Computed values

Calculations on a Pd atom occupying a Si lattice site ($\mathrm{Pd_{Si}}$) in zircon (ZrSiO$_4$) with DD-RSH-CAM yield a shortest Pd–O bond length, q = +2 of 1.77 Å, a palladium displacement from the lattice site in the +2 charge state of 0.01 Å, a shortest Pd–O bond length, q = +1 of 1.80 Å, a palladium displacement from the lattice site in the +1 charge state of 0.06 Å, a shortest Pd–O bond length, q = 0 of 1.82 Å and a palladium displacement from the lattice site in the 0 charge state of 0.19 Å.
Calculations on an interstitial Pd atom ($\mathrm{Pd_{i}}$) in rutile germanium oxide with DD-RSH-CAM yield a shortest Pd–O bond length, q = +4 of 1.87 Å, a shortest Pd–O bond length, q = +3 of 1.87 Å, a shortest Pd–O bond length, q = +2 of 1.88 Å, a shortest Pd–O bond length, q = +1 of 1.95 Å and a shortest Pd–O bond length, q = 0 of 1.98 Å.